Crystal	Space group	Method	Result
K3AuO3	P21/c	DFT-r2SCAN	mean Bader charge (K) 0.82 e; mean Bader charge (Au) 0.94 e; mean Bader charge (O) -1.13 e
Pd2InF8	C2/m	r2SCAN+rVV10	mean Bader charge (Pd) 1.43 e; mean Bader charge (In) 2.24 e; mean Bader charge (F) -0.64 e